Simulation summary

DFT-r2SCAN run on Sr3Al2Ge2 [Immm], r2SCAN-optimized geometry with lattice parameters a < b < c finished: product ρλ of resistivity and mean free path (constant mean free path, along a) = 25.3 ×10⁻¹⁶ Ω m², product ρλ of resistivity and mean free path (constant mean free path, along b) = 38.4 ×10⁻¹⁶ Ω m², product ρλ of resistivity and mean free path (constant mean free path, along c) = 465 ×10⁻¹⁶ Ω m², product ρλ of resistivity and mean free path (constant mean free path, from the conductivity's mean over directions) = 44.3 ×10⁻¹⁶ Ω m²
DFT-HSE06 run on substitutional N on the Se sublattice next to an adjacent V_Se in the same Se sublayer of unsupported monolayer 2H-MoSe2 (remark: such sites, shapes and spins missed their lab check) finished: distance from the N atom to its nearest neighbour, Mo (charge -1) = 1.93 Å, Bader charge of the N atom (charge -1) = -1.21 e, distance from the N atom to its nearest neighbour, Mo (charge -2) = 1.98 Å, Bader charge of the N atom (charge -2) = -1.22 e
HSE06 on r²SCAN geometries run on amorphous In-Ga-Zn oxide (In:Ga:Zn = 1:3:2), Zn atom (bonded to 4 O at 1.93 to 2.09 Å), defect-free, quenched sample 1 (remark: such values missed their lab check; a learned potential made the glass; the sign means little, as η is near 1) finished: quadrupole coupling C_Q of ⁶⁷Zn = 19.6 MHz
r²SCAN+rVV10 with PBEsol's Born charges and ε∞ run on a (111) superlattice of rock-salt MgO and BeO, 4 and 2 cation planes in turn, stress-free, space group P1, pseudocubic axes a ≤ b ≤ c, single domain at 0 K and fixed strain (remark: not checked against measurements; the rock-salt cell is partly reconstructed; functionals give different space groups; r2SCAN+rVV10 misses the rise in permittivity seen in real (Be,Mg)O films) finished: mean static permittivity = 10.4, static permittivity normal to the layers = 9.67, static permittivity along a = 10.2, static permittivity along b = 9.77, static permittivity along c = 11.1
LAK + Boltzmann transport with a constant relaxation time run on SrPt2Cd4 [P4_2/mnm], r2SCAN-optimized geometry (remark: the same calculation in r2SCAN missed its lab check on Hall coefficients for a constant mean free path; a component's sign depends on the scattering that is assumed) finished: ordinary weak-field Hall coefficient at 295 K (negative if electron-like) (field along a) = 1.06 ×10⁻¹⁰ m³/C, ordinary weak-field Hall coefficient at 295 K (negative if electron-like) (field along c) = 2.08 ×10⁻¹⁰ m³/C, ordinary weak-field Hall coefficient at 295 K (negative if electron-like) (averaged over directions) = 1.40 ×10⁻¹⁰ m³/C
DFT-HSE06 run on HfO2 on (001) germanium, Ge atom (bonded to 2 O at 1.76 to 1.82 Å and 2 Ge at 2.41 to 2.52 Å; 0.5 Å into the Ge from the interface) in a stack (remark: one small model of the interface) finished: intrinsic-atomic-orbital (IAO) charge of Ge (ground state) = 0.87 e
DFT-r2SCAN run on Ga2O3 in the amorphous phase, Ga atom (bonded to 5 O; to 4 O without the defect; 3.97 Å from the defect) at an O vacancy (charge 0; the missing O was bonded to 3 Ga; nearest metals Ga at 1.4 Å, Ga at 1.5 Å, Ga at 2.3 Å, Ga at 3.2 Å and Ga at 3.6 Å) (remark: such values missed their lab check; a learned potential made the glass) finished: quadrupole coupling C_Q of ⁷¹Ga = -20.3 MHz, field-gradient asymmetry η = 0.52
r²SCAN+rVV10//rev-vdW-DF2 run on adsorbed CH3NCH on the Si termination of C49-TiSi2(021) (indexed with a < c < b) (remark: the same calculation in rev-vdW-DF2 missed its lab check) finished: formation energy (against CH4(g), NH3(g) and H2(g)) = 1.99 eV
DFT-PBEsol run on Ta [Im-3m], 1/2⟨111⟩ pure screw dislocation, b = 1/2⟨111⟩, line direction ⟨111⟩, dislocation dipole array with core separation 25 Å (remark: not checked against measurements) finished: core energy (core radius b) = 0.220 eV/Å, line energy (core and elastic parts) = 0.631 eV/Å, prelogarithmic elastic factor = 0.253 eV/Å, excess volume per unit length = 1.5 Å³/Å
optB88-vdW//r²SCAN+rVV10 run on amorphous Si3N4 with 4.3 NH2 and 4.3 NH per nm², MoO2Br2 adsorbed on a full inhibitor layer of acetylacetone (enol) (bound by Hacac + NH2* → C5H7O2* + NH3; 3.4 per nm²), 1.16 nm² cell (remark: not checked against measurements; one patch of a glass that a learned potential made; the slab has a lower form) finished: molecular adsorption energy (negative if bound) = -0.99 eV
HSE06 on r²SCAN geometries run on amorphous phase of In-Ga-Zn-O with 2:1:2 cation stoichiometry, In atom (neighbours O at 2.08, 2.09, 2.12, 2.24 and 2.29 Å; nearest metal Zn at 3.15 Å; 4.44 Å from the defect) at an O vacancy (charge +1; the missing O was bonded to 3 In and 1 Ga; nearest metals Ga at 1.8 Å, In at 2.4 Å, In at 2.4 Å, In at 2.5 Å and Ga at 3.6 Å) (remark: not checked against measurements; a learned potential made the glass; this method's Ga and In couplings were 30 to 70% too small in two measured radicals; the isotropic part lacks core polarization; this form is never the stable one in HSE06) finished: isotropic ¹¹⁵In hyperfine coupling = 85.5 MHz, principal ¹¹⁵In hyperfine value (smallest in size) = 84.3 MHz, principal ¹¹⁵In hyperfine value (middle in size) = 84.9 MHz, principal ¹¹⁵In hyperfine value (largest in size) = 87.2 MHz
RPBE ΔSCF on r²SCAN+rVV10 geometries run on pristine tungsten (110) substrate, F atom (bonded to Hf) of intact adsorbed HfF4, surface coverage 0.88 nm⁻² (remark: not checked against measurements) finished: core-level F 1s binding-energy shift (relative to F bonded to Hf in gaseous HfF4, after adding the adsorbate-free surface's work function) = -3.17 eV
rev-vdW-DF2 with HSE06 band edges run on tetragonal PbTiO3 [P4mm], Cr_Pb, chemical potentials referenced to the elemental phases (remark: not checked against measurements) finished: formation energy with Fermi level in mid gap = 0.27 eV, most stable charge with Fermi level in mid gap = 0.00 e
non-spin-polarized r²SCAN+rVV10//rev-vdW-DF2 run on the reaction TaI* → Ta* + I* on TaSi2(10-12) (remark: the same calculation in rev-vdW-DF2 missed its lab check; these minima needn't be the lowest) finished: forward barrier from the local minimum just before the transition state = 0.943 eV, reverse barrier from the local minimum just after the transition state = 0.069 eV
HSE06 on r²SCAN+rVV10 geometries run on 6-layer WS2 with AbA BcB CaC AbA BcB CaC stacking, stacking written from the bottom layer up, anion sites capitalized (remark: not checked against measurements) finished: share of the valence band maximum on layer 6 from the bottom = 13 %, conduction band minimum relative to the vacuum above (at K) = -4.043 eV, share of the conduction band minimum on layer 1 from the bottom = 100 %, share of the conduction band minimum on layer 2 from the bottom = 0.00 %, share of the conduction band minimum on layer 3 from the bottom = 0.00 %, share of the conduction band minimum on layer 4 from the bottom = 0.00 %
ωB97M-V/SMD//B3LYP-D4 run on reaction producing AlCl(OH)2(H2O) plus Al(OH)3(H2O) from Al(OH)2(OAl(OH)2(H2O))(H2O) and HCl in aqueous medium, purely implicit solvation in pure water, undissociated molecules at 1 M (remark: checked against only a few measurements) finished: Gibbs energy of reaction at 25 °C = -2.1 kJ/mol, electronic energy of reaction = 8.5 kJ/mol
HSE06-D3(BJ)//r²SCAN+rVV10 run on Si(100)-(2×1):F with one F on each dimer atom, etch step (*Si)GeF3 + *Si-F → *Si + *Si + GeF4(g) (GeF4 leaving, with a neighbour's F; once the site has reacted with 2 F2; Ge in place of the reacting Si atom), 1.18 nm² surface cell (remark: not checked against measurements) finished: reaction energy (to the adsorbed products, before desorption) = 1.87 eV
r²SCAN+rVV10//rev-vdW-DF2 run on NH3* + F* → NH2* + HF* on the Si-terminated IrSi(011) surface (b < a < c) (remark: not checked against measurements) finished: reaction energy (each species adsorbed separately) = 1.85 eV
DFT (LDA) run on Pca2₁ ZrO2 with 6.25% Ga on cation sites, compensated by vacancies on 1.56% of O sites, Zr30Ga2O63 SQS (one configuration), (001) film, in-plane strain -2% biaxial, single domain, long axis labelled 1, polarization axis labelled 3 with its sense taken from the fluorite parent (remark: not checked against measurements) finished: elastic constant C11 = 411 GPa, elastic constant C22 = 410 GPa, elastic constant C33 = 430 GPa, elastic constant C23 = 159 GPa, elastic constant C13 = 141 GPa, elastic constant C12 = 201 GPa
r²SCAN-D4//PBE0-D3(BJ) run on gas-phase reaction Si(NMe2)4 + H2O → Si(NMe2)3(OH) + HNMe2 (remark: not checked against measurements) finished: reaction enthalpy at 298 K = -44.9 kJ/mol
B2GP-PLYP-D3(BJ)//ωB97X-D3(BJ) run on dissociative electron attachment to gas-phase SnClI3 yielding SnI3⁻ + Cl (remark: not checked against measurements) finished: thermochemical threshold energy at 0 K = -0.55 eV
optB88-vdW//rev-vdW-DF2 run on MeCpH adsorbed on Ir(211), MeCpH: 1-methylcyclopentadiene (remark: the same calculation in rev-vdW-DF2 missed its lab check on binding energies) finished: harmonic free energy of adsorption at 10 Pa (200 °C) = -1.83 eV, harmonic free energy of adsorption at 10 Pa (300 °C) = -1.53 eV, harmonic free energy of adsorption at 10 Pa (400 °C) = -1.24 eV
r²SCAN+rVV10//rev-vdW-DF2 run on reaction 2 [IrCl3]2(g) + 18 SiH2I2(g) → Ir4Si5(s) + 9 SiI4(g) + 4 SiHCl3(g) + 16 H2(g) (remark: this method missed its lab check, putting depositions too far uphill) finished: electronic reaction energy = -24.97 eV, reaction free energy with each gas at 1 bar (200 °C) = -28.22 eV, reaction free energy with each gas at 1 bar (300 °C) = -28.79 eV, reaction free energy with each gas at 1 bar (400 °C) = -29.40 eV
PBEsol (partly with r²SCAN force constants) + T-matrix and Boltzmann transport run on 4H-SiC [P63mc], In on Si's site, 4H polytype, hexagonal (h) Si site, charge -1, no free-carrier scattering, 1e20 defects/cm³, averaged over directions (remark: the same calculation in r2SCAN missed its lab check on dopants that give free carriers; the defect's scattering is probably a little low; from a small supercell, whose images affect the defect strongly) finished: lattice thermal conductivity at 300 K (free paths limited by boundaries to 20 nm) = 25.2 W/(m K), lattice thermal conductivity at 300 K (free paths limited by boundaries to 100 nm) = 53.5 W/(m K), lattice thermal conductivity at 300 K (free paths limited by boundaries to 1000 nm) = 85.5 W/(m K)
PBE0-D3(BJ)//ωB97X-D3(BJ) run on gas-phase reaction CH3CH2OH + Si(NH2)(OSiH3)3 → NH3 + Si(OSiH3)3(OCH2CH3), second reactant: a molecular model of an amino group on oxide; surface modeled: silicon oxynitride (remark: not checked against measurements) finished: reaction enthalpy at 298 K = -46.8 kJ/mol
PBEsol + defect scattering theory run on Ru [P63/mmc], Be on Ru's site finished: residual resistivity in the dilute limit (averaged over directions) = 6.85 μΩ cm per at.%
B3LYP-D4/C-PCM run on the aqueous cleavage of the Si-N bond of Si(NH2)2F-NHSiH3 (a cluster model of silicon nitride) by water (helped by NH4⁺), 3 further explicit waters, etchant at 1 mol/L, associative path (remark: this method missed its lab check; ωB97M-V's Si-N barriers are far below those from measured etch rates) finished: Gibbs energy rise at 25 °C (between the two points that set ωB97M-V's barrier) = 48.3 kJ/mol
DFT-r2SCAN run on ScAl7N8 [Cm], Fe_Sc, ordered alloy finished: Bader charge of the Fe atom (defect charge +3) = 1.56 e, Bader charge of the Fe atom (defect charge +1) = 1.55 e, Bader charge of the Fe atom (defect charge 0) = 1.52 e, Bader charge of the Fe atom (defect charge -1) = 1.17 e
LAK on r²SCAN geometries run on indium gallium oxide (amorphous, 1 In per 1 Ga), Ga atom (bonded to 4 O; 2.98 Å from the defect) at interstitial H (charge +1; as a hydroxyl; nearest metals Ga at 2.4 Å, In at 2.7 Å, Ga at 3.0 Å, Ga at 3.0 Å and In at 3.1 Å) (remark: such values missed their lab check; a learned potential made the glass) finished: quadrupole coupling C_Q of ⁷¹Ga = 22.9 MHz
LAK on r²SCAN geometries run on a-InGaZnO4 cooled at a rate of 270 × 10¹² K/s, O atom (bonded to 4 In; 3.25 Å from the defect) at interstitial H (charge -1; as a hydroxyl; nearest metals Zn at 2.6 Å, In at 2.7 Å, In at 2.7 Å, In at 2.7 Å and In at 2.9 Å) (remark: such values missed their lab check; a learned potential made the glass; it may ionize in a larger cell; metals trap two of the electrons, and in HSE06 such forms are almost never as stable as charge +1; the sign means little, as η is near 1) finished: quadrupole coupling C_Q of ¹⁷O = -3.29 MHz
PBE0-D3(BJ)//ωB97X-D3(BJ) run on gas-phase dissociative electron attachment e⁻ + MoCl(OEt) → Mo(OEt)⁻ + Cl (remark: not checked against measurements) finished: thermochemical threshold energy at 0 K = 3.80 eV
HSE06 on r²SCAN+rVV10 geometries run on wurtzite AlN with Lu on 8.33% of the cation sites, (0001) film at 0% biaxial strain, one quasi-random Al44Lu4N48 cell, uniform polarization reversal through the layered hexagonal structure finished: calculated band gap (at the transition state) = 4.04 eV